First-principles data

the gas-phase dissociation Mg(thd) → Mg + thd, thd: 2,2,6,6-tetramethyl-3,5-heptanedionato
functional: B2GP-PLYP-D3(BJ)//ωB97X-D3(BJ)
remark: not checked against measurements
bond dissociation energy (BDE) at 0 K: 3.56 eV

gaseous IrCp(N2), name: (cyclopentadienyl)(dinitrogen)iridium
functional: ωB97M-V//ωB97X-D3(BJ)
remark: the singlet is spin-contaminated, so the true gap is probably about twice this
singlet–triplet electronic energy gap (E_S − E_T): 0.18 eV

amorphous 2:1:3 indium-gallium-zinc oxide, Ga atom (bonded to 4 O; to 5 O without the defect; 2.62 Å from the defect) at interstitial H (charge -1; as H on metal; nearest metals In at 1.7 Å, Ga at 2.6 Å, Zn at 2.7 Å, Ga at 2.8 Å and Zn at 3.1 Å)
functional: HSE06 on r2SCAN geometries
remark: such values missed their lab check; a learned potential made the glass; usually not the lowest form at this charge; includes a lasting rearrangement of the glass
⁷¹Ga QCC (C_Q): 18.1 MHz

low-density amorphous structure of InGaZnO4 at 5.24 grams per cubic centimetre, O atom (bonded to 3 In and 1 Zn; 3.89 Å from the defect) at interstitial H (charge -1; as H on metal; nearest metals In at 1.7 Å, Ga at 3.1 Å, Ga at 3.5 Å, Zn at 3.7 Å and Ga at 3.7 Å)
functional: LAK on r2SCAN geometries
remark: such values missed their lab check; a learned potential made the glass; usually not the lowest form at this charge; the sign means little, as η is near 1
¹⁷O C_Q: -0.78 MHz

single Ru adatom at a B step of stepped Ru(0001) (triangular microfacet, every third step-edge site being W)
functional: r2SCAN+rVV10
remark: this method missed its lab check on metal adatoms; the slab's magnetism may be an artefact; the added element's arrangement is assumed
adsorption energy at the step foot, relative to the free atom (negative = bound): -5.945 eV

amorphous 5:1:3 indium-gallium-zinc oxide, O atom (of those within 4 Å) whose 1s level changes most at an O vacancy holding one H (charge -1; with two electrons trapped on metals)
functional: HSE06 ΔSCF on r2SCAN geometries
remark: not checked against measurements; a learned potential made the glass; without the cell's charged background, about 0.2 eV higher per unit of positive charge; most sites may ionize in a larger cell; most sites are probably less stable than at charge +1
avg. ΔBE(O 1s) (6 sites, vs. mean O BE of the defect-free film): -0.83 eV
lowest O 1s core-level shift among 6 sites, relative to the mean O 1s binding energy of the defect-free film: -1.54 eV
O 1s binding energy minus its mean over O atoms in the defect-free film, highest of 6 sites: -0.16 eV

bare Mo(110), Al atom (in AlCl; bonded to Cl, and to 4 Mo of the surface) of reacted AlCl3 (split into AlCl (on Mo) and 2 × Cl (on Mo)), coverage 0.89 per nm²
functional: r2SCAN on r2SCAN+rVV10 geometries
remark: other products may be lower
Bader atomic charge q(Al) in the electronic ground state: 1.29 e
final-state partial charge on Al from Bader analysis, including the charge of the core hole: 0.33 e
Bader electron gain ΔN of the adsorbate in response to core ionization (overestimates the transferred charge): 1.83

In-Zn-O in the amorphous phase (In:Zn at. ratio 1:1), In atom (neighbours O at 2.10, 2.21, 2.28, 2.37 and 2.45 Å; H at 1.84 Å; nearest metal In at 3.12 Å; 1.84 Å from the defect) at interstitial H (charge -1; as H on metal; nearest metals In at 1.8 Å, Zn at 1.9 Å, In at 2.5 Å, In at 2.8 Å and Zn at 2.8 Å)
functional: LAK ΔSCF on r2SCAN geometries
remark: not checked against measurements; a learned potential made the glass; usually not the lowest form at this charge; without the cell's charged background, about 0.2 eV higher per unit of positive charge
In 3d binding energy relative to the average for indium in the defect-free film: 0.19 eV

zinc-blende BN, Cr-for-B substitution (Cr(B)), in its lowest form at each charge
functional: HSE06
remark: not checked against measurements
(0/1+) CTL above the VBM: 2.80 eV
d(E_T − E_V)/dp, +1/0 level: 7 meV/GPa
pressure coefficient of E_C − ε(+1/0): -3 meV/GPa

shorted FeCAP made of (001)-oriented Pca21 Hf0.5Zr0.5O2 and Mo(110) electrodes, 8 cation planes thick, ordered alloy, bcc Mo strained to fit the film, abrupt single-domain model, polarization counted from cubic fluorite, with Y in place of all the outermost cations and 1/2 O removed for each outermost cation at its top interface, polarized toward the top interface, planes counted from the interface that the polarization points away from
functional: r2SCAN+rVV10
remark: not checked against measurements
out-of-plane polar displacement of cations relative to anions in cation layer 2: 0.25 Å
out-of-plane polar displacement of cations relative to anions in cation layer 3: 0.26 Å
out-of-plane polar displacement of cations relative to anions in cation layer 4: 0.26 Å
out-of-plane polar displacement of cations relative to anions in cation layer 5: 0.26 Å
out-of-plane polar displacement of cations relative to anions in cation layer 6: 0.26 Å
out-of-plane polar displacement of cations relative to anions in cation layer 7: 0.24 Å

gaseous FeCl(CO)4⁺, singlet, cation of: tetracarbonylchloroiron
functional: B2GP-PLYP-D3(BJ)//ωB97X-D3(BJ)
remark: a ground state's spin is unsure
singlet → quintet electronic energy change ΔE: 0.27 eV
singlet–triplet splitting ΔE_ST (triplet minus singlet, no ZPE): 0.48 eV

gas-phase oxidative addition Pt(acac)2 + H2O → PtH(acac)2(OH), acac: acetylacetonate
functional: ωB97X-D3(BJ)
remark: a species has a lower, rearranged form
r(O···H) in the product (cleaved bond): 2.48 Å
MBO of the broken O–H bond in the product: 0.00
d(Pt–O) of the new bond in the product: 1.95 Å
BO_Mayer(Pt–O) of the new bond in the product: 0.91
d(Pt–H) of the new bond in the product: 1.53 Å
BO_Mayer(Pt–H) of the new bond in the product: 0.92

amorphous Ga2O3, Ga atom (neighbours O at 1.82, 1.84, 1.89 and 2.02 Å; nearest metal Ga at 2.77 Å; 2.45 Å from the defect) at an O vacancy (charge +2; the missing O was bonded to 3 Ga; nearest metals Ga at 2.4 Å, Ga at 2.4 Å, Ga at 3.0 Å, Ga at 3.2 Å and Ga at 3.5 Å)
functional: r2SCAN ΔSCF
remark: not checked against measurements; a learned potential made the glass; includes a lasting rearrangement of the glass; without the cell's charged background, about 0.2 eV higher per unit of positive charge
Ga 2p binding energy relative to the average for gallium in the defect-free film: 0.78 eV

formation of surface-bound Al(CH3CH(CH2)CH3)F and CH3CH(CH2)CH3 species from adsorbed Al(CH3CH(CH2)CH3)2F on the (110) face of RhAl terminated by aluminum and rhodium
functional: optB88-vdW//rev-vdW-DF2
remark: the same calculation in rev-vdW-DF2 missed its lab check
reaction barrier measured from the adsorbed reactant: 0.46 eV
transition-state energy relative to the gas-phase reactant: -1.78 eV

H-covered 4H-SiC(000-1), reaction SiH3(g) + H* → SiH4(g) (abstraction by a radical) at a surface C atom, 0.98 nm² cell
functional: r2SCAN+rVV10
remark: this method missed its lab check on barriers
intrinsic activation energy (adsorbed state to transition state): 0.53 eV
TS energy relative to isolated reactants: 0.36 eV
reverse activation barrier E_a,r with respect to the adsorbed products: 0.11 eV
overall barrier for reaction and desorption, taken as the largest uphill energy difference from any earlier to any later state: 0.57 eV

amorphous TiO2 with 4.1 OH per nm², reaction C5H7O2* + H2O → Hacac + OH* at a full inhibitor layer of acetylacetone (enol) (bound by Hacac + OH* → C5H7O2* + H2O; 2.0 per nm²), 1.46 nm² cell
functional: ωB97M-V//r2SCAN+rVV10
remark: r2SCAN+rVV10 missed its lab check on layers' densities and losses; one patch of a glass that a learned potential made
barrier height measured from the adsorbed state: 0.67 eV
E_TS relative to the separated reactants: 0.06 eV
ΔE_rxn (separated reactants → adsorbed products): -0.03 eV
ΔE_r for non-interacting reactants going to non-interacting products: 0.90 eV
product desorption energy: 0.92 eV

Si2CN4 in Aea2, P-for-N substitution (P(N)), on the 8b site with 1 C neighbours at a mean 1.21 Å
functional: r2SCAN with HSE06 band edges
remark: a further charge may be stable
maximum stable charge state: 2 e
lowest stable net charge: 0.00 e

SrPd5 in P6/mmm, r2SCAN structure
functional: HSE06
Sharvin conductance per unit area through the (0001) plane: 0.770 ×10¹⁵ S/m²
Sharvin conductance per unit area through the (10-10) plane: 0.525 ×10¹⁵ S/m²
Sharvin conductance per unit area through the (11-20) plane: 0.527 ×10¹⁵ S/m²
Sharvin conductance per unit area through the (10-11) plane: 0.739 ×10¹⁵ S/m²

an interstitial O2 molecule in amorphous Ga-Zn oxide (Ga:Zn = 1:5), at a site beside a void where it rests at charge 0 as a triplet O2 molecule, with O bonded to no metal, and O bonded to Zn at 2.38 Å, Fermi level at the conduction band minimum, against O2 gas
functional: HSE06 (relaxed in HSE06)
remark: a learned potential made the glass; not checked against measurements, and a related check on crystals missed; without dispersion; one site in one model
defect formation energy, q = 0: 0.57 eV
defect formation energy, q = -1: -0.67 eV

zinc-blende GaAs in F-43m, O on As's site next to Si on As's site, charge 0
functional: r2SCAN
remark: such values missed their lab check, which had only other elements; one k-point can split like atoms by about 0.3 eV
Ga 2p E_B(defective) − E_B(pristine) in the initial-state picture for an atom 1.9 Å from the defect centre: 0.16 eV
initial-state Ga 2p BE shift vs. the perfect crystal (avg. of 2 atoms, 2.8 Å from defect center): 0.61 eV
initial-state Ga 2p BE shift vs. the perfect crystal (avg. of 2 atoms, 3.2 Å from defect center): -0.46 eV
Ga 2p E_B(defective) − E_B(pristine) in the initial-state picture for an atom 3.9 Å from the defect centre: 0.65 eV
Ga 2p E_B(defective) − E_B(pristine) in the initial-state picture for an atom 4.4 Å from the defect centre: -0.38 eV

Ti-site Ta in amorphous Ti42Si8N50, mean over sites
functional: r2SCAN
remark: not checked against measurements; a learned potential made the glass
ΔE_sub, reference: bulk Ta, bulk Ti: 1.25 eV

hydroxylated (-111) surface of monoclinic HfO2, bearing 2.3 terminal and 2.3 bridging OH groups per square nanometre, reaction O-H* + HfCp(NMe2)3 → O-Hf(C5H5)(NMe2)2* + HNMe2 (first ligand exchange), 1.31 nm² cell
functional: HSE06-D3(BJ)//r2SCAN+rVV10
remark: not checked against measurements; includes a rearrangement after desorption; other bonds change too
E_des of the gaseous product: -0.26 eV

α-AlF3 in R-3c, interstitial Co
functional: r2SCAN
remark: the guest may have taken a host atom's site
QTAIM charge of the Co atom with the defect in the +3 charge state: 1.95 e

amorphous In-Ga-Zn oxide (In:Ga:Zn = 2:1:1), Zn atom (bonded to 4 O; 2.40 Å from the defect) at interstitial H (charge -1; as H on metal; nearest metals Ga at 1.6 Å, Zn at 2.4 Å, In at 2.7 Å, In at 3.3 Å and In at 3.3 Å)
functional: r2SCAN
remark: such values missed their lab check; a learned potential made the glass; usually not the lowest form at this charge
⁶⁷Zn quadrupolar coupling constant C_Q: -24.7 MHz
asymmetry parameter η of the electric field gradient tensor: 0.70